When a surface Zn atom (bonded to 2 O and F, and to F of the adsorbate; 2.7 Å below the adsorbate-free surface's top heavy atom) beside reacted F2 (split into 2 × F (on Zn)) on wurtzite ZnO(101̄0) face after fluorination to 11.9 F atoms per nm² (surface concentration Γ = 0.75 nm⁻²) is calculated with HSE06 ΔSCF on r2SCAN+rVV10 geometries (remark: its lab check passed, but had no case like this; the surface is metastable, as it has a lower form; its calibration, in a metal, may not carry over; other products may be lower), the EB(Zn 2p3/2) (adsorbate-free surface E_vac = 0, calibrated to one experimental line) is 1029.07 eV.